1. Cd5STe4 (R3m), +0.8% uniaxial strain parallel to [11-20]: PBEsol (remark: doubtful: the gap is so narrow that the bands may be inverted) hole effective mass (harmonic mean over directions) 0.113 m0
2. YScGaN3 (P3m1), uniaxial [11-20] strain of +2%, laterally clamped: revPBE hole effective mass (harmonic mean over directions) 0.614 m0
3. sodium orthoantimonate (Na3SbO4) (I-43m): PBE+D3(BJ) hole effective mass (harmonic mean over directions) 2.148 m0
4. lead hafnate (PbHfO3) (Amm2), (100)-plane biaxial strain: +2.4%: r2SCAN hole effective mass (harmonic mean over directions) 0.601 m0, mean in-plane normal stress in the tension-positive convention 5.783 GPa
5. tin monoxide (SnO) (Pmn21): rVV10 hole effective mass (harmonic mean over directions) 0.932 m0
6. Li6PAs (P-6m2), (10-10)-plane biaxial strain: +1.5%: PBEsol hole effective mass (harmonic mean over directions) 0.477 m0
7. BaSrZr2O6 (Fm-3m): PBE (remark: doubtful) hole effective mass (harmonic mean over directions) 1.288 m0
8. magnesium sulfide (MgS) (P63mc), (0001)-plane biaxial strain: +1%: LDA hole effective mass (harmonic mean over directions) 0.639 m0, E_strained − E_unstrained 1.330 meV atom⁻¹, mean in-plane normal stress in the tension-positive convention 0.943 GPa